CaLaAgTe3 in P21/m, (010) surface, 8.7 Å film by HSE12s => electron affinity χ 3.59 eV
CsK₂Cl₃(010) slab in Immm, 13.1 Å thick film by HSE06 => electron affinity χ 0.89 eV
SbS2 in C2/m, sheet, 1 layer by r2SCAN+D4 => electron affinity χ 3.31 eV
Cd₂Hg₂STe₃(112̄0) slab in R3m, 11.2 Å thick film by SCAN+rVV10 => electron affinity χ 4.62 eV
CsBH₄(001) slab in F4̄3m, 10.8 Å thick film by LDA => electron affinity χ 1.32 eV
Na3BrI2 in I4/mmm, (110) surface, 15.7 Å film by HSE06 => electron affinity χ 1.93 eV
Cu₂O₃(110) slab in Fdd2, 11.2 Å thick film by r2SCAN+rVV10 => electron affinity χ 7.20 eV
TlO₃Cl(112̄0) slab in R3m, 6.0 Å thick film by HSEsol => electron affinity χ 1.95 eV
CaCu₂GeSe₄(100) slab in I4̄2m, 12.2 Å thick film by r2SCAN => electron affinity χ 3.78 eV
GaAl₂As₂Sb(010) slab in Imm2, 18.5 Å thick film by PBEsol => electron affinity χ 4.21 eV
MgCdSeTe in R3m, (11-20) surface, 8.8 Å film by r2SCAN => electron affinity χ 3.50 eV
monoclinic PbSeO₄(001) slab, 7.0 Å thick film by HSE06 => electron affinity χ 3.50 eV